Simulation summary

Calculations on orthorhombic HfZr$_{2}$O$_{6}$ (space group Immm) (under 1.5 GPa) with GGA-PBE yield a computed minimum direct energy gap of 3.632 eV.
Calculations on a freestanding sheet of carbon (+1.5% in-plane uniaxial strain perpendicular to the shortest lattice vector) with GGA-PBEsol (remark: doubtful: the gap is so narrow that the bands may be crossed or inverted) yield a computed minimum direct energy gap of 0.016 eV.